Calculated properties

Formula	Case	Method	Remark	Total cross section for ionization by electron impact at 100 eV [Å²]	Total cross section for ionization by electron impact at 200 eV [Å²]	Total cross section for ionization by electron impact at 500 eV [Å²]	Total cross section for ionization by electron impact at 1000 eV [Å²]
gaseous CoCl2(OH)	name: dichloro(hydroxo)cobalt	binary-encounter-Bethe (BEB) theory on G0W0 levels//ωB97X-D3(BJ)	not checked against measurements	11.4	9.61	6.01	3.75